DFT results

At the PBEsol on r2SCAN geometries level, vacancy-assisted Cu migration in TaC (tantalum monocarbide) (Fm3̄m, No. 225) (substitutional on the Ta site, paired with V_Ta) (remark: not checked against measurements; activation energies built on it missed their lab check) shows a migration barrier in all three dimensions of 4.28 eV and an E_saddle,max (solute hops) − E_min (solute–vacancy pair) of 0.27 eV.
According to ωB97M-V//ωB97X-D3(BJ), the gas-phase abstraction Ru(PhEt)(chd) + H → Ru(cyclo[CH2CHCHCHCHCH])(PhEt) + H2 (PhEt: ethylbenzene, chd: 1,3-cyclohexadiene) (remark: this method missed its lab check on activation energies) has an enthalpy of activation at 298 K (doublet pathway, from separated reactants) of 11.1 kJ/mol.
According to DFT (r2SCAN), slip by 1/2[11̄0] on the (111) plane in ZnTe (zinc telluride) (F4̄3m, No. 216) (shuffle set, free-electron concentration of 10×10²⁰ cm⁻³) has a magnitude of the slip vector of 4.324 Å.
According to transition-state theory on rev-vdW-DF2//r2SCAN+rVV10, the reaction O-H* + MoCl5 → O-MoCl4* + HCl on 4H-SiC(0001), with one OH on each top Si atom (0.98 nm² cell, gas at 10 Pa) (remark: this method missed its lab check on sticking probabilities; a higher saddle may lie on the way; on the hexagonally stacked one of this polytype's two terraces) has a k_B T² d ln k/dT for the reaction from the adsorbed state at 250 °C of 0.60 eV, a log10 of the surface reaction rate constant relative to the adsorbed state, k in s⁻¹, T = 250 °C of 4.7, a common logarithm of the rate coefficient for the reverse process (per second) at 250 °C of 4.5 and a log10 of the reactive sticking coefficient at 250 °C of -9.4.
According to transition-state theory on r2SCAN+rVV10, tetrakis(dimethylamido)hafnium adsorbed on a full inhibitor layer of benzaldehyde (bound by benzaldehyde → C7H5O* + ½ H2; 2.0 per nm²), less one molecule per cell, on bare W(110) (1.48 nm² cell, gas at 10 Pa) (remark: not checked against measurements; with estimated vibrations) has a base-10 logarithm of the equilibrium fractional coverage of the intact adsorbate at 250 °C, without reactions of 0.0.
According to ωB97X-D3(BJ), gaseous BH2(vinyl)⁻ (doublet, anion of: vinylborane) has a zero point energy (ZPE) of 1.610 eV, a lowest harmonic vibrational frequency of 355 cm-1 and a highest ν_harm of 3176 cm-1.
According to ωB97M-V/SMD//B3LYP-D4, the aqueous cleavage of the Ge-N bond of Ge(OH)3-NHGeH3 (a cluster model of germanium oxynitride) by acid hydrolysis with H3O⁺ (3 further explicit waters, etchant at 1 mol/L, associative path) (remark: this method missed its lab check; the change with temperature is unreliable) has an overall free-energy barrier ΔG‡ (80 °C, largest climb from the reactants or any earlier minimum) of 49.1 kJ/mol, a common logarithm of the transition-state theory (TST) rate per bond per second in 1 molar etchant at 80 °C of 5.6, an overall free-energy barrier ΔG‡ (160 °C, largest climb from the reactants or any earlier minimum) of 63.8 kJ/mol and a common logarithm of the transition-state theory (TST) rate per bond per second in 1 molar etchant at 160 °C of 5.3.
According to RPBE + harmonic transition-state theory on rescaled r2SCAN geometries and vibrations, an excess carbon atom in a-TaN (mean across supercells, quantum tunneling not included) (remark: not checked against measurements; a most stable site has a host atom moved to another place, and a lower one may have been missed; leaves out a cell with no converged saddle; for H in metallic glasses such barriers are mostly above the measured ones; a learned potential made the glass; may be off by several orders of magnitude) has a diffusion coefficient at 25 °C as log₁₀(D/(m²/s)) of -66.3, a diffusion coefficient at 100 °C as log₁₀(D/(m²/s)) of -54.2 and a diffusion coefficient at 400 °C as log₁₀(D/(m²/s)) of -32.9.
At the r2SCAN molecular dynamics level, one impact of a neutral 15 eV Ar atom on bare monoclinic HfO2(-111) (incident along the normal, aimed at a point 0.1 Å from the highest atom, which is O, on a line that passes 0.10 Å from O at the top and 1.82 Å from Hf 0.9 Å below the top, slab at 0 K, depths below the host's highest atom, negative above it) (remark: one trajectory, not a mean) shows a distance from the projectile to the nearest atom at 1.3 fs of 3.34 Å, a distance from the projectile to the nearest atom at 8.9 fs of 2.69 Å, a distance from the projectile to the nearest atom at 16.7 fs of 2.08 Å, a distance from the projectile to the nearest atom at 25.8 fs of 1.74 Å, a distance from the projectile to the nearest atom at 28.1 fs of 1.78 Å and a distance from the projectile to the nearest atom at 66.8 fs of 2.42 Å.
According to DFT (r2SCAN), Ni at the (10-12)[1-210] symmetric tilt grain boundary in hcp Ru (one solute atom per 0.69 nm²) (remark: not checked against measurements) has a ΔE_seg,FS from substitutional bulk Ru, minimum-energy site on either fracture surface, negative if bound of -0.61 eV.
According to ωB97M-V//ωB97X-D3(BJ), gaseous tBuSH (name: tert-butanethiol) (remark: not checked against measurements; spin-contaminated; the ion is at best metastable) has a vertical electron detachment energy of the weakly bound anionic fragment complex of 2.55 eV.
According to LAK ΔSCF on r2SCAN geometries, an O atom (neighbours Ga at 1.84 Å (which has 4 O), Ga at 1.86 Å (4 O), In at 2.12 Å (6 O)) in amorphous phase of In-Ga-Zn-O with 4:2:3 cation stoichiometry (quenched, defect-free, sample ID 5) (remark: not checked against measurements; a learned potential made the glass) has a XPS chemical shift ΔE_b of the O 1s level relative to its mean in the defect-free film of 0.29 eV.